Simulation summary

| Formula | Symmetry | System | Theory | Remark | Result |
|---|---|---|---|---|---|
| LaLu2TaO7 | Cmcm | +1.5% biaxial strain in the (001) plane, other dimensions held | r2SCAN0 | - | energy at which optical absorption first reaches 10 per micrometre 6.902 eV; reflectance at 589 nm 10.50 %; n at 589 nm 1.959; optical constant k at λ = 589 nm 0.000; n at 193 nm 2.429; optical constant k at λ = 193 nm 0.004 |
| Sr₂Pt₃Ag₄ | Fmmm, orthorhombic | - | DFT-HSE06 | - | calculated band gap Eg 0.00 eV |
| Mg2Zn2SSe2Te | Amm2 | - | HSE06+BSE | - | optical transition energy (median) 5.222 eV |
| Tl₂AsGeH | P2₁/m, monoclinic | - | r2SCAN+rVV10 | - | enthalpy of formation 0.10 eV atom⁻¹ |
| Sr₂TiIrO₆ | C2/m, monoclinic | - | DFT-r2SCAN | - | compression modulus 194 GPa |
| Li2MgSiTe4 | I-4 | - | DFT-HSE06 | - | calculated band gap Eg 2.60 eV |
| Pd₂Cu₁₃ | P1̄, triclinic | +3% biaxial strain in the (001) plane | DFT-HSE06 | - | calculated band gap Eg 0.00 eV |
| Fe4Pd4Ni | I4/mmm | - | DFT-PBEsol | - | net spin moment 1.50 μ_B/atom |
| double perovskite Ba2CdWO6 | Fm-3m | - | MACE-MPA-0 (machine-learned potential) | - | average volume per atom 15.4 Å³/atom |
| Fe9O10 | P-1 | - | DFT-r2SCAN | not the ground state | average volume per atom 10.0 Å³/atom |
| Sr₂MgGa₃ | Cm, monoclinic | - | MACE-MPA-0 (machine-learned potential) | without LO-TO splitting | highest-frequency Γ mode without LO–TO splitting 226 cm^-1 |
| CuTlO₂ | P4̄m2, tetragonal | - | BEEF-vdW | - | mean density of states in a window of roughly ±0.2 eV centred on EF 0.759 states/eV per atom; Fermi velocity averaged over the Fermi surface 1.063 10⁵ m/s; Voigt–Reuss–Hill shear modulus 6.96 GPa; VRH Young's modulus 20.20 GPa; c11 129.1 GPa; c12 80.69 GPa |